Computed values

r²SCAN gives Bi substituting for Se in TiSnS3Se (P3m1) (1 in 4) (remark: doubtful: it includes the strain energy of another functional's geometry) a substitutional energy of 1.91 eV.
r2SCAN+rVV10 predicts that arsenic on the bismuth site (As_Bi) in trigonal BaMg2Bi2 (P-3m1, #164) (1 in every 12 substituted) (remark: doubtful: it includes the strain energy of another functional's geometry) has a substitutional energy of -0.74 eV.
PET-OMat-S (machine-learned potential) gives iron on the cobalt site (Fe_Co) in tetragonal YCo2Ge2 (I4/mmm, #139) (1 in every 10 substituted) a substitutional energy of 0.29 eV.
DFT-LDA gives Rb substituting for K in K2PtF6 (P-3m1) (1 in 12) (remark: doubtful: it includes the strain energy of another functional's geometry) a substitutional energy of 0.03 eV.
GGA-PBEsol predicts that cadmium on the magnesium site (Cd_Mg) in trigonal SrMg2Sb2 (P-3m1, #164) (1 in every 12 substituted) has a substitutional energy of 0.61 eV.
PBE+D3(BJ) predicts that rhenium on the molybdenum site (Re_Mo) in trigonal WMoS3Se (P3m1, #156) (1 in every 4 substituted) has a substitutional energy of 1.89 eV.
rev-vdW-DF2 predicts that arsenic on the sulfur site (As_S) in hexagonal MoTaS2Se2 (P-6m2, #187) (1 in every 8 substituted) (remark: doubtful: it includes the strain energy of another functional's geometry) has a substitutional energy of 2.45 eV.
AM05 predicts that antimony on the magnesium site (Sb_Mg) in hexagonal KMgAs (P6_3mc, #186) (1 in every 8 substituted) (remark: doubtful: it includes the strain energy of another functional's geometry) has a substitutional energy of 0.94 eV.
SCAN predicts that hafnium on the lanthanum site (Hf_La) in rhombohedral LaYAl2O6 (R32, #155) (1 in every 4 substituted) (remark: doubtful: it includes the strain energy of another functional's geometry) has a substitutional energy of 4.52 eV.
optB88-vdW gives chlorine on the tellurium site (Cl_Te) (site 1 of 3) in trigonal Pt4Se5Te3 (P3m1, #156) (1 in every 9 substituted) (remark: doubtful: it includes the strain energy of another functional's geometry) a substitutional energy of -0.24 eV.
GGA-PBEsol predicts that lithium on the zinc site (Li_Zn) (next to 12 Zn) in cubic MoZn7 (Fm-3m, #225) (1 in every 28 substituted) has a substitutional energy of -1.18 eV.
LAK gives cadmium on the gallium site (Cd_Ga) (site 1 of 2) in defect chalcopyrite ZnGa2Te4 (1 in every 10 substituted) (remark: doubtful: it includes the strain energy of another functional's geometry) a substitutional energy of 0.69 eV.